Simulation summary

Compound, System, Functional, Calculated gap between the highest occupied and lowest unoccupied levels of the unreacted thin slab (surface states included) [eV], Slab HOMO energy vs. vacuum before reaction [eV], Slab ε_LUMO referenced to the vacuum level (before reaction) [eV], Calculated E_LUMO − E_HOMO of the thin slab in the TS configuration (surface states counted) [eV]
α-cristobalite SiO2(101) with 4.9 single silanols per nm², "reaction Zn-O-H* + InMe3 → Zn-O-InMe2* + CH4 (next cycle's ligand exchange; following O-H* + ZnMe2 → O-ZnMe* + CH4 and then O-ZnMe* + H2O → O-Zn(OH)* + CH4; the grafted Zn is bonded to one O and one OH of the surface), 1.63 nm² cell", HSE06-D3(BJ)//r2SCAN+rVV10, 6.74, -8.38, -1.64, 4.72